DFT results

## VHf4TaC6 (P1), neutral Hf vacancy defect (site 2 of 4), 36-atom cell, from the pure elements
r2SCAN meta-GGA results
defect formation enthalpy ΔH_f: 7.35 eV

## HfPd2In (P4/mmm), neutral Hf antisite on the Pd site, 32-atom cell, from the pure elements
HSE06 hybrid DFT results
remark: doubtful: it includes the strain energy of another functional's geometry
defect formation enthalpy ΔH_f: 1.95 eV

## GaAl2As2Sb (P1), neutral Al vacancy defect (site 3 of 4), 48-atom cell, from the pure elements
MACE-MPA-0 (machine-learned potential) results
defect formation enthalpy ΔH_f: 2.02 eV

## TaW4Mo3 (Pmmm), neutral W vacancy (next to 4 Mo and 4 Ta), 32-atom cell, from the pure elements
HSE06 hybrid DFT results
remark: doubtful: it includes the strain energy of another functional's geometry
defect formation enthalpy ΔH_f: 3.92 eV

## Ga3AlP2Sb2 (C2), neutral Ga antisite on the Sb site, 32-atom cell, from the pure elements
r2SCAN meta-GGA results
defect formation enthalpy ΔH_f: 1.79 eV

## Rb4MnBr6 (R-3c), neutral O in an interstitial position, 44-atom cell, from the pure elements
HSE06 hybrid DFT results
defect formation enthalpy ΔH_f: 0.76 eV

## YCuAl (P-62m), neutral Cu vacancy (next to 3 Al and 6 Y), 27-atom cell, from the pure elements
DFT (PBEsol) results
defect formation enthalpy ΔH_f: 1.07 eV

## AgAlSiTe4 (I-4), neutral Te interstitial, 35-atom cell, from the pure elements
r2SCAN meta-GGA results
defect formation enthalpy ΔH_f: 2.21 eV

## TaNbPd (P4/nmm), neutral Ta vacancy defect, 24-atom cell, from the pure elements
DFT (PBEsol) results
defect formation enthalpy ΔH_f: 3.11 eV

## Ac2MnO2Se2 (P-1), neutral Se self-interstitial, 28-atom cell, from the pure elements
r2SCAN meta-GGA results
defect formation enthalpy ΔH_f: 1.52 eV

## ScHf3Zn8 (P3m1), neutral Sc antisite on the Hf site (next to 3 Hf, 1 Sc and 12 Zn), 36-atom cell, from the pure elements
SOGGA results
remark: doubtful: it includes the strain energy of another functional's geometry
defect formation enthalpy ΔH_f: -0.32 eV

## Pd6Au5Al (Immm), neutral Pd vacancy defect (next to 2 Al, 6 Au and 5 Pd), 24-atom cell, from the pure elements
HSE06 hybrid DFT results
remark: doubtful: it includes the strain energy of another functional's geometry
defect formation enthalpy ΔH_f: 1.42 eV

## Ca2AuO2Br (R-3m), neutral H in an interstitial position, 24-atom cell, from the pure elements
SCAN+rVV10 results
remark: doubtful: it includes the strain energy of another functional's geometry
defect formation enthalpy ΔH_f: 1.07 eV

## Ba2GeNAs (P2_1/m), neutral As vacancy defect, 40-atom cell, from the pure elements
N12 results
remark: doubtful: it includes the strain energy of another functional's geometry
defect formation enthalpy ΔH_f: 1.91 eV

## Na2S2O7 (P-1), neutral O vacancy (site 7 of 7), 44-atom cell, from the pure elements
HSE06 hybrid DFT results
defect formation enthalpy ΔH_f: 2.47 eV

## BaCu2O4 (I4_1/a), neutral Ba vacancy defect, 28-atom cell, from the pure elements
PBEsol+D3 results
remark: doubtful: it includes the strain energy of another functional's geometry
defect formation enthalpy ΔH_f: 9.83 eV

## SnPt3SSe7 (P3m1), neutral Se vacancy defect (site 5 of 7), 48-atom cell, from the pure elements
OFR2 results
remark: doubtful: it includes the strain energy of another functional's geometry
defect formation enthalpy ΔH_f: 2.16 eV

## Ta2O5 (Cmmm), neutral O vacancy defect (site 2 of 3), 28-atom cell, Ta-rich
r2SCAN meta-GGA results
remark: doubtful: it includes the strain energy of another functional's geometry
defect formation enthalpy ΔH_f: 1.90 eV

## BaAu3Si (I4mm), neutral C in an interstitial position, 25-atom cell, from the pure elements
DFT (PBEsol) results
defect formation enthalpy ΔH_f: 4.23 eV

## AgCu8In3 (Cm), neutral In vacancy defect (next to 3 Ag, 12 Cu and 1 In), 36-atom cell, from the pure elements
PET-OMat-S (machine-learned potential) results
defect formation enthalpy ΔH_f: 1.61 eV

## Zr4NbCN4 (Cm), neutral N self-interstitial, 30-atom cell, from the pure elements
HSE06 hybrid DFT results
remark: doubtful: it includes the strain energy of another functional's geometry
defect formation enthalpy ΔH_f: 2.49 eV

## YSc2AlN4 (R-3m), neutral N vacancy defect (next to 3 Sc and 3 Y), 32-atom cell, from the pure elements
HSE06 hybrid DFT results
remark: doubtful: it includes the strain energy of another functional's geometry
defect formation enthalpy ΔH_f: 4.03 eV

## CaNi2Ga2 (I4/mmm), neutral Ga vacancy, 25-atom cell, from the pure elements
DFT (PBEsol) results
defect formation enthalpy ΔH_f: 2.09 eV

## W7Mo5 (Cmmm), neutral W vacancy (site 3 of 3), 24-atom cell, W-rich
r2SCAN meta-GGA results
defect formation enthalpy ΔH_f: 3.51 eV